DFT results

Co3FeY2 in P6_3/mmc
functional: r2SCAN + spin-orbit coupling
magnetocrystalline anisotropy constant: -0.10 MJ/m³
MCA energy: -0.016 meV per magnetic atom

Al2Pt9Co in P4/mmm
functional: r2SCAN + spin-orbit coupling
magnetocrystalline anisotropy constant: 0.62 MJ/m³
MCA energy: 0.68 meV per magnetic atom
anisotropy field: 6.8 T
magnetic hardness parameter κ: 3.85
theoretical maximum energy product: 10 kJ/m³

VPaCd2O6 in R3
functional: r2SCAN + spin-orbit coupling
magnetocrystalline anisotropy constant: -0.11 MJ/m³
MCA energy: -0.086 meV per magnetic atom

Mn3CoPd12 in P4/mmm
functional: r2SCAN + spin-orbit coupling
magnetocrystalline anisotropy constant: 0.66 MJ/m³
MCA energy: 0.24 meV per magnetic atom
anisotropy field: 1.8 T
magnetic hardness parameter κ: 1.01
theoretical maximum energy product: 162 kJ/m³

Co3Cr3B4 in Amm2
functional: r2SCAN + spin-orbit coupling
magnetocrystalline anisotropy constant: 0.18 MJ/m³
MCA energy: 0.020 meV per magnetic atom
anisotropy field: 1.3 T
magnetic hardness parameter κ: 1.36
theoretical maximum energy product: 25 kJ/m³

Zn2Ru in I4_1/amd
functional: r2SCAN + spin-orbit coupling
magnetocrystalline anisotropy constant: -1.11 MJ/m³
MCA energy: -0.28 meV per magnetic atom

Ni12GaSn3 in P4/mmm
functional: r2SCAN + spin-orbit coupling
magnetocrystalline anisotropy constant: -0.058 MJ/m³
MCA energy: -0.014 meV per magnetic atom

RhNiCo2 in I-4m2
functional: r2SCAN + spin-orbit coupling
magnetocrystalline anisotropy constant: 0.34 MJ/m³
MCA energy: 0.033 meV per magnetic atom
anisotropy field: 0.60 T
magnetic hardness parameter κ: 0.46
theoretical maximum energy product: 385 kJ/m³

GaRu8Fe4Si3 in R-3m
functional: r2SCAN + spin-orbit coupling
magnetocrystalline anisotropy constant: 0.20 MJ/m³

AlFeZr in Imma
functional: r2SCAN + spin-orbit coupling
magnetocrystalline anisotropy constant: 0.23 MJ/m³
MCA energy: 0.070 meV per magnetic atom
anisotropy field: 1.7 T
magnetic hardness parameter κ: 1.61
theoretical maximum energy product: 22 kJ/m³

NiRh3Pt in C2/m
functional: r2SCAN + spin-orbit coupling
magnetocrystalline anisotropy constant: 0.79 MJ/m³
MCA energy: 0.33 meV per magnetic atom
anisotropy field: 5.7 T
magnetic hardness parameter κ: 2.86
theoretical maximum energy product: 24 kJ/m³

RuCo3Ta2 in P6_3/mmc
functional: r2SCAN + spin-orbit coupling
magnetocrystalline anisotropy constant: 1.02 MJ/m³
MCA energy: 0.17 meV per magnetic atom

CoNi9Pt2 in P4/mmm
functional: r2SCAN + spin-orbit coupling
magnetocrystalline anisotropy constant: -0.12 MJ/m³
MCA energy: -0.010 meV per magnetic atom

Fe2Te in P-3m1
functional: r2SCAN + spin-orbit coupling
magnetocrystalline anisotropy constant: 6.20 MJ/m³
MCA energy: 1.1 meV per magnetic atom
anisotropy field: 13 T
magnetic hardness parameter κ: 2.36
theoretical maximum energy product: 278 kJ/m³

Pt9FeZr2 in P4/mmm
functional: r2SCAN + spin-orbit coupling
magnetocrystalline anisotropy constant: 0.22 MJ/m³
MCA energy: 0.26 meV per magnetic atom

MnRbBr3 in P6_3/mmc
functional: r2SCAN + spin-orbit coupling
magnetocrystalline anisotropy constant: -0.077 MJ/m³
MCA energy: -0.073 meV per magnetic atom